Calculated properties

Within r2SCAN + T-matrix and Boltzmann transport, the As_B defect in BN (#216) (net charge +2 per defect, number density 1 x 10^20/cm^3, scattering by free charge carriers excluded) (remark: this method missed its lab check on dopants that give free carriers; the defect's scattering is probably a little low) is found to have a reduction of the lattice thermal conductivity at 300 K of 58 % and an added thermal resistivity at 300 K of 1.7 m K/kW.

Within scalar-relativistic r2SCAN, an isolated pair of neutral Na and Fe atoms (lowest electronic state found, classical scattering by the repulsive part of the potential, Fe striking Na at rest, by laboratory energy) (remark: not checked against measurements) is found to have a nuclear stopping cross section (at 343 eV) of 389 eV Å², a nuclear stopping cross section (at 1029 eV) of 646 eV Å², a nuclear stopping cross section (at 3429 eV) of 998 eV Å² and a nuclear stopping cross section (at 10287 eV) of 1380 eV Å².

CH3CH* → CH3* + CH* on Si-terminated tetragonal WSi2(112) was studied in harmonic transition-state theory on rev-vdW-DF2 (remark: this method missed its lab check on barriers; the surface itself rearranges), where its log10 of the forward rate constant in s⁻¹ (200 °C) equals -5.7, its log10 of the forward rate constant in s⁻¹ (300 °C) equals -2.4, its log10 of the forward rate constant in s⁻¹ (400 °C) equals 0.0 and its log10 of the backward rate constant in s⁻¹ (300 °C, per site at unit coverages) equals -10.3.

a single gas-phase pair of neutral V and In atoms (best candidate found for the electronic ground state) was studied in scalar-relativistic r2SCAN, where its energy of the next electron configuration found above the lowest (1.6 Å apart) equals 0.02 eV, its energy of the next electron configuration found above the lowest (1.8 Å apart) equals 0.42 eV, its energy of the next electron configuration found above the lowest (2 Å apart) equals 0.46 eV, its energy of the next electron configuration found above the lowest (2.2 Å apart) equals 0.52 eV and its energy of the next electron configuration found above the lowest (2.4 Å apart) equals 0.51 eV.

a single gas-phase pair of neutral Sc and La atoms (lowest electronic state found, positive when La carries the partial positive charge) was studied in scalar-relativistic r2SCAN, where its dipole moment (2.2 Å apart) equals 1.78 D and its dipole moment (2.4 Å apart) equals 2.76 D.

Within r2SCAN+rVV10, a free-standing (001) film of 8 cation layers cut from monoclinic (P21/c) HfO2 (in-plane lattice relaxed, with areas as cut, bare) (remark: not checked against measurements; the k-mesh can miss a band edge) is found to have an ionisation energy (mean of both faces) of 7.73 eV, an electron affinity (mean of both faces) of 3.28 eV and a computed band gap (counting any surface states) of 4.46 eV.

gaseous SeMe(SH)⁺ (doublet, cation of: methyl(sulfanyl)selenium) was studied in ωB97X-D3(BJ), where its zero-point energy equals 1.299 eV, its lowest harmonic wavenumber equals 96 cm-1 and its highest harmonic wavenumber equals 3202 cm-1.

an adlayer of atomic N on Cu(111) (0.9 nm² cell) was studied in r2SCAN+rVV10//rev-vdW-DF2 (remark: the surface itself rearranges), where its mean formation energy per adsorbate (4.4 per nm², against N2(g)) equals 0.63 eV and its mean formation energy per adsorbate (6.7 per nm², against N2(g)) equals 0.81 eV.

Within a collision-limit estimate on ωB97M(2)//PBE0-D3(BJ), the gas-phase reaction [Ga(SiH3)3]2 → 2 Ga(SiH3)3 (remark: not checked against measurements; at the collision or kT/h limit) is found to have a log10 of an upper bound on the high-pressure rate constant in s⁻¹ (300 °C) of 13.1 and a log10 of an upper bound on the high-pressure rate constant in s⁻¹ (400 °C) of 13.1.

Within rev-vdW-DF2, AlHF2 on the (110) surface of molybdenum (remark: a bond is so stretched that an adsorbate may be little more than its pieces) is found to have a shortest bond from adsorbate Al to surface Mo of 2.67 Å, a shortest bond from adsorbate F to surface Mo of 2.26 Å, a shortest bond from adsorbate H to surface Mo of 1.86 Å and a longest Al-F bond length within the adsorbate of 1.76 Å.

Within LAK + Boltzmann transport with a constant mean free path, GaZr2 (#140) (at the r2SCAN equilibrium geometry) (remark: the same calculation in r2SCAN missed its lab check) is found to have an apparent carrier density from the size of the mean Hall coefficient at 295 K of 4.21 ×10²² cm⁻³ and a Hall mobility at 295 K per nm of mean free path of 1.19 cm²/(V s).

a single Ni adatom on Ru(0001), with a quarter layer of O in hcp hollows (2×2) (unreacted with the surface) was studied in RPBE (remark: the same calculation in r2SCAN+rVV10 missed its lab check), where its binding energy against the free atom (positive if bound) equals 3.03 eV.